Mg6SnO8 (Fm-3m) by r2SCAN meta-GGA => self-trapping energy E_ST of a hole 0.508 eV, separation between the STH level and the top of the valence band 1.69 eV
TlCrO3 (Pnma), (121) surface by r2SCAN+U => anion-site hydrogen adsorption energy ΔE_ads -1.23 eV
Ag3AsSe4 (Pmn21) by r2SCAN meta-GGA => V/N 25.3 A^3/atom
Sr2InGe3 (P3m1), (01-12) surface by r2SCAN meta-GGA (remark: perhaps lowered by a distortion) => surface energy γ 0.51 J m⁻²